Computed values

When the neutral magnesium vacancy (VMg) in ordered Mg0.5Zn0.5O (space group R-3m, #166) (calculated in a cell of 64 atoms) is calculated with PBEsol+D3(BJ) (remark: doubtful: the moment doesn't fit the electron count, so bands are partly filled on this k-mesh), the net spin magnetisation per cell is 1.5 Bohr magnetons and the maximum spin magnetic moment on a single atom is 0.107 Bohr magnetons.
We ran PBE on the (10-10) surface of α-MnTe (space group P63/mmc) (14.6 Å film) (remark: not the ground state) and found that its net magnetization is 2.06 μB/atom.
We ran r2SCAN on YCN (space group C2/m, #12) and found that its calculated band gap is 0.86 eV.
When a (001)-oriented surface of CoNi2Si6 (space group Immm, #71) (5.7 Å thick film) is calculated with PBEsol, the E_vac − E_F is 5.04 eV.
We ran SCAN on a slab model of the (100) surface of InGa2P2As (approximately 8 Å thick, indexed in the unit cell of the ordered structure) and found that its CBM depth below vacuum is 3.90 eV.
When a (010)-oriented surface of Co2Ag2Al3 (space group Cm, #8) (4.3 Å thick film) is calculated with SCAN (remark: doubtful: it includes the strain energy of another functional's geometry), the surface energy σ is 1.87 J/m².
We ran PBE+D3(BJ) on a sheet of WMoSSe3 (space group Cm) (1 layer) and found that its average nearest-neighbour interatomic distance is 2.470 angstrom, its thickness excluding van der Waals radii is 3.410 angstrom, its lattice parameter along the a axis is 3.249 angstrom and its cell length b is 5.626 angstrom.
When the neutral selenium vacancy (VSe) (next to 3 Ta) in TaSnSe4 (space group P-3m1, #164) (24-site supercell, all Δμ = 0 relative to the elemental phases) is calculated with r2SCAN+D3(BJ), the E_form is 2.36 eV.
When sulfur replacing arsenic (SAs) in InGaAsSb (space group P3m1, #156) (1 out of 9) is calculated with PBE (remark: doubtful: it includes the strain energy of another functional's geometry), the substitution energy is -0.12 eV.
When Bi substituting for Si (site 2 of 2) in SnSi2Ge3 (space group P3m1) (1 in 8) is calculated with PBE, the lattice parameter along the a axis is 4.164 angstrom, the lattice constant c is 10.16 angstrom, the average nearest-neighbor distance at the 4-coordinate dopant site is 2.782 angstrom and the per-atom volume change ΔV/V_0 is 3.945 %.
When a 2D sheet of GaS (gallium(II) sulfide) (space group P-6m2, #187) (4-layer slab) is calculated with r2SCAN+rVV10, the electron effective mass m* is 0.47 mₑ.
When a 2D sheet of BiSbSeTe2 (space group R3m, #160) (3-layer slab) is calculated with HSEsol, the calculated band gap is 0.51 eV.